First-principles data

rev-vdW-DF2 predicts that the dissociation step cyclo[CH2CH2CHCHCH]_ads → CpH_ads + H_ads on the NiAl(100) slab terminated by Al (remark: this method missed its lab check; the barrier may be too low, as DFT didn't follow the whole path) has an E_TS − E_IS, with the adsorbed reactant as initial state of 0.86 eV. r2SCAN+rVV10//rev-vdW-DF2 gives the surface reaction Rh(cyclo[CCHCHCHCH])(C2H4)2_ads → Rh(C2H4)2_ads + cyclo[CCHCHCHCH]_ads on Rh(100) (remark: the same calculation in rev-vdW-DF2 missed its lab check; an adsorbate's ring lies on the surface, and has nearly left its metal; the saddle has no imaginary mode on a rigid slab) an E_TS − E_IS, with the adsorbed reactant as initial state of 0.55 eV. optB88-vdW//rev-vdW-DF2 gives the reaction CCHCH2CHCCHCH2CO* → CCHCH2CHCCHCHCO* + H* on Pt(111) (remark: the same calculation in rev-vdW-DF2 missed its lab check) an E_TS − E_IS, with the adsorbed reactant as initial state of 0.96 eV. r2SCAN+rVV10//rev-vdW-DF2 gives the reaction CHCO* → CHC* + O* on Ir(100) (remark: the same calculation in rev-vdW-DF2 missed its lab check) an E_TS − E_IS, with the adsorbed reactant as initial state of 1.57 eV.